Formula & Space group & System & lab value & Functional & Computed bandgap energy [eV] \\
\hline
WCoPt & Imm2 & (010) surface, 9.2 Å film & - & HSE & 0.00 \\
intermetallic La₂PdAl₆ & P3̄m1, no. 164 & (101̄0)-oriented surface, film thickness 21.0 Å & - & r²SCAN & 0.00 \\
SrHfO₃ (strontium hafnate) & P4/mbm, no. 127 & - & SrHfO3 (cubic perovskite, Pm-3m): band gap 6.1 eV & HSE & 4.83 \\
SiGeC2 & P-4m2 & - & - & GW (G₀W₀@PBE) & 2.11 \\
In₆CP₂ & P1̄, no. 2 & - & - & HSE & 0.00 \\
Y₆C₂NTe₃ & - & slab cut parallel to the (010) plane, ~11 Å slab cut parallel to the {11-20} planes of the hexagonal parent structure & - & HSE & 0.00 \\
Pt4Pd3 & Immm & (010) surface, 3.9 Å film & - & GGA-PBEsol & 0.00 \\
zinc cadmium mercury sulfide ZnCdHgS₃ & Cc, no. 9 & - & - & HSE & 1.85 \\
ordered Sr₀.₅Ca₀.₅CrO₄ & I4̄m2, no. 119 & - & - & HSE & 3.93 \\
intermetallic PdNi₄Cu₄ & I4/mmm, no. 139 & (001)-oriented surface, film thickness 5.3 Å & - & r²SCAN & 0.00 \\
yttrium gold silicide YAuSi & Pnma, no. 62 & (001)-oriented surface, film thickness 7.7 Å & - & HSE & 0.00 \\
intermetallic YPt₂Cu & I4/mmm, no. 139 & (100)-oriented surface, film thickness 6.1 Å & - & HSE03 & 0.00 \\
PrZnSbO & P4/nmm, no. 129 & - & - & HSE & 0.95 \\
hafnium indium phosphide Hf₃InP & Cmcm, no. 63 & - & - & HSEsol & 0.00 \\
intermetallic ZrNi₂Al₅ & I4/mmm, no. 139 & (100)-oriented surface, film thickness 6.0 Å & - & GGA-PBEsol & 0.00 \\
intermetallic TiNb₂Mo₃ & P4/mmm, no. 123 & - & - & HSE & 0.00 \\